Calculated properties

| compound | space group | case | theory | remark | result |
|---|---|---|---|---|---|
| CdSrF₄ | R3̄m, No. 166 | - | GLLB-SC | doubtful | hole effective mass (harmonic mean over directions) 7.843 mₑ |
| O3-NaCoO2 | R-3m | +3% uniaxial strain along [1-100] | TASK | doubtful: the result may have an error that comes from the set-up or the analysis | hole effective mass (harmonic mean over directions) 4.516 mₑ |
| RbLiMgF4 | P4/mmm | at 2 GPa | WC | doubtful | hole effective mass (harmonic mean over directions) 3.549 mₑ |
| ordered In₀.₂₅Ga₀.₂₅Al₀.₅N | P6̄m2, No. 187 | under 8 GPa pressure | PBEsol | - | hole effective mass (harmonic mean over directions) 0.586 mₑ |
| Pb4SSe3 | Pmm2 | - | GLLB-SC | doubtful | hole effective mass (harmonic mean over directions) 0.160 mₑ |
| rhombohedral KNbO3 | R3m | - | WC | doubtful | hole effective mass (harmonic mean over directions) 1.729 mₑ |
| tantalum pentoxide | Cmmm, No. 65 | +1% (001) biaxial strain, out-of-plane dimension fixed | mBJ | doubtful | hole effective mass (harmonic mean over directions) 2.696 mₑ |
| scandium tantalate | P4̄m2, No. 115 | - | PBEsol | - | hole effective mass (harmonic mean over directions) 1.189 mₑ |
| CsGeClI₂ | Pmm2, No. 25 | - | PBEsol | - | hole effective mass (harmonic mean over directions) 0.091 mₑ |
| InGaO3 | Cm | -1.2% uniaxial strain along [010] | PBE | - | hole effective mass (harmonic mean over directions) 3.994 mₑ; strain energy per atom 1.030 meV/atom; σ (uniaxial, tension positive) -2.205 GPa |
| Ga₆P₅As | Cm, No. 8 | - | LDA | - | hole effective mass (harmonic mean over directions) 0.164 mₑ |
| orthorhombic MgGeN2 | Pna21 | - | LDA | - | hole effective mass (harmonic mean over directions) 0.588 mₑ |
| TiSi₂O₆ | C222, No. 21 | -2.25% (100) biaxial strain, out-of-plane dimension fixed | RPBE+U | - | hole effective mass (harmonic mean over directions) 2.117 mₑ |
| NaPSSe | R3m | - | PBE | doubtful | hole effective mass (harmonic mean over directions) 0.777 mₑ |
| Cd3ZnS4 | Pm | - | PBEsol | - | hole effective mass (harmonic mean over directions) 0.355 mₑ |
| ordered SrZr₀.₅Ti₀.₅O₃ | P4/mmm, No. 123 | - | mBJ | doubtful | hole effective mass (harmonic mean over directions) 1.562 mₑ |